At the GGA-PBEsol level, LiKSSe4 (I-4) shows a lowest zone-centre optic mode frequency (negative when imaginary) of -50.92 cm-1.
At the rVV10 level, the titanium platinum sulfide TiPtS₄ (P3̄m1, #164) shows a lowest zone-centre optic mode frequency (negative when imaginary) of 35.73 cm-1.
According to r²SCAN+D3(BJ), CeOHI (R3̄m, #166) has a lowest zone-centre optic mode frequency (negative when imaginary) of 48.31 cm-1.
According to r2SCAN meta-GGA, the Hf-Mo-In compound Hf₂MoIn (P4/mmm, #123) (under an applied pressure of 6 GPa) has a lowest zone-centre optic mode frequency (negative when imaginary) of 98.66 cm-1.
According to GGA-PBEsol, the magnesium cadmium nitride Mg₂CdN₂ (I4/mmm, #139) has a lowest zone-centre optic mode frequency (negative when imaginary) of 117.5 cm-1.
At the GGA-PBEsol level, V4AuC2P (P-6m2) shows a lowest zone-centre optic mode frequency (negative when imaginary) of 78.25 cm-1, a phonon-limited basal-plane resistivity at room temperature of 36.77 μΩ cm, a ρph(300 K) along c of 34.18 μΩ cm, an electron-phonon mass enhancement parameter λ of 0.398 and a conduction-electron mean free path at room temperature of 3.934 nm.
At the r²SCAN+D3(BJ) level, ZrPtSSe3 (P3m1) (+2.25% biaxial strain in the (0001) plane, other dimensions held) shows a lowest zone-centre optic mode frequency (negative when imaginary) of 24.00 cm-1.
At the GGA-PBEsol level, YC₃O₆H₃ (R3m, #160) shows a lowest zone-centre optic mode frequency (negative when imaginary) of 135.9 cm-1, a mean high-frequency relative permittivity of 3.184, a n∞ (orientational average) of 1.784 and a double refraction (ne − no) of -0.008.